First-principles data

A fluorine-for-oxygen substitution in stishovite (silicon(IV) oxide) (1 in 16) was studied in PBE+D3(BJ) (remark: doubtful: it includes the strain energy of another functional's geometry), where its substitutional energy equals 4.47 eV.
As substituting for Te (site 8 of 8) in WMo2SnTe8 (Pm) (1 in 16) was studied in vdW-DF-C09 (remark: doubtful: it includes the strain energy of another functional's geometry), where its substitutional energy equals 0.43 eV.
An indium-for-germanium substitution in ilmenite-type zinc metagermanate (1 in 8) was studied in DFT (PBE), where its substitutional energy equals 2.60 eV.
An aluminum-for-beryllium substitution in quartz-type beryllium difluoride (P3<sub>1</sub>21) (1 in 9) was studied in r2SCAN meta-GGA, where its substitutional energy equals 2.51 eV.